Simulation summary

formula; space group; system; method; DOS within ~0.2 eV of EF [states/eV per atom]
dipalladium silicide; P6_3/mmc; pressurized to 10 GPa; PBEsol; 0.422